When wurtzite ZnO with Be on 8.33% of the cation sites ((0001) film at 0% biaxial strain, one quasi-random Zn44Be4O48 cell) is calculated with r2SCAN+rVV10 (remark: this method missed its lab check), the electronic dielectric constant in the basal plane is 4.18 and the high-frequency dielectric constant parallel to the c axis is 4.25. We ran DFT (r2SCAN) on interstitial N in c-indium oxide (charge +2, C1 symmetry, local vibrational mode: the highest of 3) and found that its proportion of the vibrational mode's kinetic energy localised on the nitrogen of the defect is 0.63, its fractional contribution to the kinetic energy of the mode from one oxygen atom located 1.34 Å from the defect nitrogen is 0.24, its fractional contribution to the kinetic energy of the mode from one oxygen atom located 1.36 Å from the defect nitrogen is 0.13 and its angular deviation from ⟨111⟩ of the motion of the nitrogen atom in the defect is 16 °. We ran LAK on r2SCAN geometries on bulk Si (Fd-3m) containing Bi_Si defects at a site fraction of 1.56% (7.7×10²⁰ cm⁻³) (without spin-orbit coupling, periodic arrangement of neutral dopant atoms, undoped bulk r2SCAN cell dimensions) (remark: not checked against measurements) and found that its scattering potential of the dopant for conduction electrons (product of cell volume and r.m.s. matrix element, wave vector change 0.58 Å⁻¹, 0.04 eV from the band edge) is 47 eV Å³. When Pt_2 on clean Ge(100)-p(2×2) with buckled dimers (lowest-energy structure found, surface reactions included) is calculated with r2SCAN+rVV10 (remark: may include a change of the surface itself; it reacts with the surface, and a lower structure may well be missing), the minimum intra-cluster Pt-Pt bond length is 2.73 angstrom, the nearest-neighbor distance to a surface Ge atom is 2.39 angstrom, the q_B(cluster) is -1.31 e, the net Hirshfeld spin moment of the cluster is 0.0 Bohr magnetons and the binding energy of the cluster to the surface, relative to the free cluster in the same frozen geometry (positive if bound) is 9.10 eV. When surface-bound SiCl on the mixed Ru/Si-terminated (110) plane of RuSi with the CsCl crystal structure (surface cell area 0.97 nm²) is calculated with rev-vdW-DF2 (remark: not checked against measurements), the ΔE_f per adsorbate at θ = 9.3 nm⁻² (ref. SiH4(g), HCl(g), H2(g)) is -1.24 eV and the ΔE_f per adsorbate at θ = 10.3 nm⁻² (ref. SiH4(g), HCl(g), H2(g)) is -1.07 eV. When an In atom (bonded to 6 O; to 5 O without the defect; 3.79 Å from the defect) at an O vacancy (charge +2; the missing O was bonded to 2 In and 1 Ga; nearest metals In at 2.3 Å, Ga at 2.4 Å, In at 2.4 Å, In at 2.7 Å and Ga at 3.5 Å) in amorphous phase of In-Ga-Zn-O with 2:1:1 cation stoichiometry is calculated with HSE06 on r2SCAN geometries (remark: such values missed their lab check, which had only other elements; a learned potential made the glass; includes a lasting rearrangement of the glass), the QCC C_Q for In-115 is 190 MHz. We ran r2SCAN+rVV10//rev-vdW-DF2 on the reaction Al(N(CH3)2)3I* → Al(N(CH3)2)2I* + N(CH3)2* on Al-terminated γ-TiAl(110) (remark: this method puts whole depositions too far uphill; the slab's lower magnetic state isn't used) and found that its reaction energy for separately adsorbed reactants and products is -0.66 eV. We ran HSE06 on r2SCAN geometries on an O atom (bonded to 1 Ga and 2 Zn; 3.39 Å from the defect) at an O vacancy holding one H (charge +1; as H on metal; the missing O was bonded to 2 Ga and 1 Zn; nearest metals Ga at 1.8 Å, Ga at 1.9 Å, Zn at 2.6 Å, Zn at 3.0 Å and Zn at 3.2 Å) in reduced-density amorphous InGaZnO4 (ρ = 5.24 g cm⁻³) (remark: such values missed their lab check; a learned potential made the glass) and found that its NQCC C_Q for ¹⁷O is 5.01 MHz. We ran transition-state theory on rev-vdW-DF2//r2SCAN+rVV10 on bis(cyclopentadienyl)dimethylhafnium adsorbed on a full inhibitor layer of acetylacetone (enol) (bound by Hacac + NH2* → C5H7O2* + NH3; 3.4 per nm²) on a-Si3N4 surface bearing 4.3 NH2 groups and 4.3 NH groups per nm² (1.16 nm² supercell) (remark: not checked against measurements; one patch of a glass that a learned potential made; the slab has a lower form; with estimated vibrations) and found that its Arrhenius E_a for molecular desorption at 250 °C is 0.55 eV, its log10(k_des/s⁻¹) for molecular desorption at 150 °C is 11.2 and its log10(k_des/s⁻¹) for molecular desorption at 250 °C is 12.5. We ran optB88-vdW//rev-vdW-DF2 on RhO/Rh(211) (remark: the same calculation in rev-vdW-DF2 missed its lab check) and found that its formation energy relative to Rh(s), H2O(g) and H2(g) is 0.27 eV. We ran r2SCAN+rVV10 on an antipolar Pbca ZrO2 (011) slab in vacuum (3 cation layers) (Miller indices referred to a 10.1 × 5.3 × 5.1 Å cell, clean surface) (remark: not checked against measurements; the film left that phase as it relaxed, and what it became depends on the search) and found that its distance between cation planes 1 and 2, counting inward from the surface (average of top and bottom faces) is 1.696 angstrom. When non-polar orthorhombic (Pbcn) HfO2 (clamped to the polar phase's (111) plane at +2% biaxial strain, in its own lowest orientation) is calculated with r2SCAN+rVV10 (remark: not checked against measurements), the theoretical energy band gap is 5.32 eV. We ran B2GP-PLYP-D3(BJ)//ωB97X-D3(BJ) on the gas-phase ion-pair formation e⁻ + BCl2(acac) → BCl2⁺ + acac⁻ + e⁻ (acac: acetylacetonato) (remark: not checked against measurements) and found that its thermodynamic threshold energy at 0 K is 10.28 eV. When zinc blende AlN with Mg on 4.17% of the cation sites and V on 2.08% of the cation sites (stress-free, one quasi-random Al45Mg2VN48 cell) is calculated with HSE06 on r2SCAN+rVV10 geometries (remark: this method missed its lab check), the theoretical energy band gap (counting any defect levels) is 2.14 eV. We ran hybrid DFT (HSE06) on H_i close to the Si(110)–SiO2 boundary (7.5 Å into the Si from interface 2, bonded to 2 Si at charge +1, bonded to 1 Si at charge -1) (remark: one site in one model; this method missed its lab check) and found that its effective correlation energy U_eff at charge state 0 is -0.36 eV. When a Hf atom (in C3H10HfNO2; bonded to 2 O and N, and to 2 O of the surface) of the adsorbed product of the step O-Hf(NEtMe)2(OH)* + H2O → O-Hf(NEtMe)(OH)2* + HNEtMe (earlier: Hf(NEtMe)4 binds at O-H and loses NEtMe as HNEtMe, then H2O replaces the grafted group's NEtMe with OH, releasing HNEtMe) on (101)-oriented α-cristobalite SiO2 with a single-silanol surface concentration of 4.9 × 10¹⁴ cm⁻² (at a coverage of 0.61/nm²) is calculated with HSE06 ΔSCF on r2SCAN+rVV10 geometries (remark: its lab check passed, but had no case like this; its calibration, in a metal, may not carry over; the product may have lower forms; less sure for a transition metal in a compound), the Hf 4f7/2 binding energy (referenced to the vacuum level of the adsorbate-free surface, calibrated to one measured line) is 22.17 eV.